We ran HSE on Cu2HgSCl2 (C2/m) and found that its theoretical band gap is 1.98 eV.

When BiRhSe (P2_13, cubic) is calculated with r²SCAN, the theoretical band gap is 0.43 eV.

We ran HSE06+D3 on Mg3Se5I4 (C2, monoclinic) and found that its theoretical band gap is 2.38 eV.

We ran r²SCAN on La4NiPbSb3 (Immm, orthorhombic) and found that its theoretical band gap is 0.00 eV.